{"compound": "VTi3CN3", "space_group": "R3m", "method": "PBEsol", "electronic DOS in a window of about ±0.2 eV centered on the Fermi energy [states/eV per atom]": 0.413, "modulus of rigidity (Hill average) [GPa]": 209.6, "Young's modulus E in the Hill approximation [GPa]": 510.8, "single-crystal elastic constant C11 [GPa]": 573.6, "single-crystal elastic constant C12 [GPa]": 158.7, "single-crystal elastic constant C13 [GPa]": 177.1}
{"compound": "MnPdNiGa", "space_group": "I-4m2", "method": "r2SCAN", "electronic DOS in a window of about ±0.2 eV centered on the Fermi energy [states/eV per atom]": 0.385, "avg. Fermi velocity v_F [10⁵ m/s]": 6.585, "electron spin polarization in an energy window around E_F [%]": -1.66, "highest spin magnetic moment among all atomic sites [Bohr magnetons]": 3.934}
{"compound": "Al2GaV5", "space_group": "I4/mmm", "system": "(100)-oriented surface, 5.5 Å film", "method": "r²SCAN+SOC", "electronic DOS in a window of about ±0.2 eV centered on the Fermi energy [states/eV per atom]": 0.887}
{"compound": "Mg4Rh2SnGe", "space_group": "P-6m2", "system": "(11-20) surface, 11.0 Å film", "method": "AM05", "electronic DOS in a window of about ±0.2 eV centered on the Fermi energy [states/eV per atom]": 0.441}
{"compound": "Ir5Ru", "space_group": "Cmmm", "system": "(100)-oriented surface, 7.6 Å film", "method": "r²SCAN+SOC", "electronic DOS in a window of about ±0.2 eV centered on the Fermi energy [states/eV per atom]": 1.246}
{"compound": "Mo3NbTa2", "space_group": "P4/mmm", "method": "r²SCAN+SOC", "electronic DOS in a window of about ±0.2 eV centered on the Fermi energy [states/eV per atom]": 0.635}
{"compound": "AgPt2Mg6", "space_group": "P-3m1", "system": "(10-11)-oriented surface, 7.2 Å film", "method": "HSE06", "electronic DOS in a window of about ±0.2 eV centered on the Fermi energy [states/eV per atom]": 0.357}
{"compound": "RuCeSi3", "space_group": "I4mm", "system": "(100)-oriented surface, 6.2 Å film", "method": "r2SCAN", "electronic DOS in a window of about ±0.2 eV centered on the Fermi energy [states/eV per atom]": 1.232}